Computed values

According to HSE06, the S-for-N substitution at a threefold N bonded to three Ga, close to the Al2SiO5-on-GaN(0001) interface (1.2 Å into the GaN from interface 2, the N face, (000-1), of GaN against Al2SiO5) (remark: one site in one model) has a length of the S atom's shortest bond, to Ga (charge state 0) of 2.247 Å and an intrinsic atomic orbital (IAO) charge of the S atom (charge state 0) of -0.18 e.